GaN(0001) with an Cl to top-Ga ratio of 3:4, one impact of a neutral 50 eV Ar atom, θ = 0°, impact point 0.1 Å from the topmost atom, Cl, trajectory 0.13 Å from Cl sitting 2.1 Å above the top and 0.40 Å from top-level Ga, T = 0 K
functional: r2SCAN+rVV10 on r2SCAN geometries
remark: not checked against measurements; one trajectory, not a mean
total-energy difference, final state (relaxed slab, departed species at rest) minus initial state (undisturbed slab, free projectile): 4.03 eV

interstitial F in a stack of monoclinic HfO2(001) between TiN(111) electrodes, 1.3 Å from the electrode's outer plane at interface 1, 6.3×10¹³ per cm²
functional: DFT-r2SCAN
remark: one site in one model; not checked against measurements
formation energy with EF at the electrode Fermi level, relative to F2 molecules: -4.55 eV

C2* on Si-terminated NbSi2(10-12) precovered with 11.7 Si*/nm², in-plane cell area 1.53 nm²
functional: rev-vdW-DF2
remark: the surface itself rearranges; the layer rearranges into a lower form than its reference
adsorbate net charge from Bader charge analysis: -2.76 e
adsorption-induced work function change: -0.13 eV
harmonic ν_max of the adsorbate: 1174 cm-1

amorphous In-Ga oxide (In:Ga = 1:2), Ga atom (bonded to 4 O; 3.59 Å from the defect) at interstitial H (charge -1; as H on metal; nearest metals Ga at 1.6 Å, In at 2.5 Å, Ga at 2.7 Å, Ga at 2.8 Å and In at 3.5 Å)
functional: LAK on r2SCAN geometries
remark: such values missed their lab check; a learned potential made the glass; usually not the lowest form at this charge; includes a lasting rearrangement of the glass
C_Q(⁷¹Ga): -15.5 MHz